formula & system & method & remark & result \\
\hline
substitutional Ag at a top-layer Si site of the Si-terminated tetragonal MoSi2(112) surface & - & BEEF-vdW on rescaled rev-vdW-DF2 geometries & the same calculation in rev-vdW-DF2 missed its lab check on pure metals & substitution energy (Ag taken from solid Ag, Si returned to solid Si) 0.59 eV; segregation energy (from the like site 4.4 Å deep, negative if this site is favored) -2.61 eV \\
As in place of one Ti atom 1.0 Å below the Si-terminated C54-TiSi2(111) surface & axes a < b < c, As relaxes off the site & r²SCAN+rVV10 on rescaled rev-vdW-DF2 geometries & the same calculation in rev-vdW-DF2 missed its lab check on pure metals; the clean surface is partly reconstructed & substitution energy (As taken from gaseous AsH3 minus 3/2 H2, Ti returned to solid Ti) 1.47 eV; segregation energy (from the like site 4.7 Å deep, negative if this site is favored) -2.62 eV \\
Al in place of one Mo atom in the top plane of the Mo(110) surface & - & RPBE on rescaled rev-vdW-DF2 geometries & the same calculation in rev-vdW-DF2 missed its lab check on pure metals & substitution energy (Al taken from solid Al, Mo returned to solid Mo) -1.24 eV; segregation energy (from the like site 4.4 Å deep, negative if this site is favored) -0.67 eV \\
Mo-doped Rh(100) (one substitutional dopant, site 3.7 Å below the surface) & - & rev-vdW-DF2 & this method missed its lab check on pure metals & substitution energy (Mo taken from solid Mo, Rh returned to solid Rh) -0.82 eV \\